Calculated properties

NbCoAl5 (P4/mmm), neutral vacant Al site (VAl) (11-fold site), 28-atom cell, chemical potentials of the pure elements; PET-OMat-S (machine-learned potential); energy of formation: 1.66 eV
MgLa2Ni4Sb3 (P-4m2), neutral La vacancy, 30-atom cell, from the pure elements; r2SCAN+rVV10; energy of formation: 4.21 eV
VCo2Pt (P4/mmm), neutral vacant vanadium site (Va_V), 32-atom cell, chemical potentials of the pure elements; r2SCAN+rVV10 (remark: doubtful); energy of formation: 2.27 eV
In7GaP7Sb (Cm), neutral In-on-P antisite (site 1 of 7), 32-atom cell, from the pure elements; DFT-PBEsol (remark: doubtful); energy of formation: 2.04 eV
Ga8P3As2Sb3 (P3m1), neutral Ga on the Sb site (GaSb) (site 3 of 3), 48-atom cell, chemical potentials of the pure elements; PET-OMat-S (machine-learned potential); energy of formation: 0.62 eV
Ta2WSe2Te4 (P3m1), neutral vacant Ta site (VTa) (site 2 of 2), 36-atom cell, chemical potentials of the pure elements; r2SCAN+rVV10; energy of formation: 1.85 eV
ZrNb2C3 (Immm), neutral C vacancy (site 1 of 2), 30-atom cell, from the pure elements; DFT-HSE06 (remark: doubtful: it includes the strain energy of another functional's geometry); energy of formation: 0.07 eV
HfNi2B2 (I4/mmm), neutral Ni on the B site (NiB), 25-atom cell, chemical potentials of the pure elements; PET-OMat-S (machine-learned potential); energy of formation: 1.40 eV
SrCu2GeS4 (P3221), neutral H interstitial defect (H_i), 24-atom cell, chemical potentials of the pure elements; DFT-r2SCAN; energy of formation: 1.03 eV
Pd3Au2Al (C2/m), neutral vacant Au site (VAu) (site 3 of 3), 36-atom cell, chemical potentials of the pure elements; r2SCAN+SOC (remark: doubtful: it includes the strain energy of another functional's geometry); energy of formation: 1.21 eV
Sc4In3N7 (Immm), neutral vacant Sc site (VSc) (site 1 of 2), 28-atom cell, chemical potentials of the pure elements; PET-OMat-S (machine-learned potential); energy of formation: 8.74 eV
ZrTiCu2Si4 (P4mm), neutral Si-on-Cu antisite, 32-atom cell, from the pure elements; MS-B86bl (remark: doubtful: it includes the strain energy of another functional's geometry); energy of formation: 0.04 eV
CdZn2Se3, neutral vacant Zn site (VZn) in a sheet, 36-atom cell, chemical potentials of the pure elements; DFT (LDA) (remark: doubtful: it includes the strain energy of another functional's geometry); energy of formation: 2.43 eV
YNi3AlB (P6/mmm), neutral vacant Ni site (VNi), 36-atom cell, chemical potentials of the pure elements; DFT-PBEsol; energy of formation: 2.14 eV
cubic Li2S, neutral vacant Li site (VLi), 48-atom supercell, S-rich conditions; DFT-PBEsol; energy of formation: 1.35 eV
SrRhO6I (P312), neutral F interstitial defect (F_i), 27-atom cell, chemical potentials of the pure elements; DFT-HSE06 (remark: doubtful: it includes the strain energy of another functional's geometry); energy of formation: 0.51 eV
MgCd2HgS4 (Pm), neutral H interstitial defect (H_i), 32-atom cell, chemical potentials of the pure elements; DFT-r2SCAN; energy of formation: 1.52 eV
LaRuSn (C2/m), neutral vacant La site (VLa), 36-atom cell, chemical potentials of the pure elements; DFT-PBEsol; energy of formation: 4.37 eV
Pd13Cu3 (Amm2), neutral vacant Cu site (VCu) (next to 1 Cu and 11 Pd), 32-atom supercell, Pd-rich conditions; r2SCAN+D3(BJ); energy of formation: 1.44 eV
TiTaNi2Si2 (Amm2), neutral vacant Ti site (VTi), 24-atom cell, chemical potentials of the pure elements; r2SCAN+SOC (remark: doubtful: it includes the strain energy of another functional's geometry); energy of formation: 2.93 eV
HfTi4NbN6 (Pm), neutral N vacancy (next to 1 Nb and 5 Ti), 24-atom cell, from the pure elements; r2SCAN+SOC (remark: doubtful: it includes the strain energy of another functional's geometry); energy of formation: 2.86 eV
PbCdZn6Se8 (P-42m), neutral vacant Zn site (VZn) (site 2 of 3), 32-atom cell, chemical potentials of the pure elements; DFT-PBEsol; energy of formation: 1.50 eV
TiNiGe (P31m), neutral vacant Ge site (VGe) (next to 3 Ni and 6 Ti), 27-atom cell, chemical potentials of the pure elements; DFT-HSE06 (remark: doubtful: it includes the strain energy of another functional's geometry); energy of formation: 3.78 eV
In2AlPSb2 (Cm), neutral vacant Sb site (VSb) (site 1 of 4), 36-atom cell, chemical potentials of the pure elements; MACE-MPA-0 (machine-learned potential); energy of formation: 1.31 eV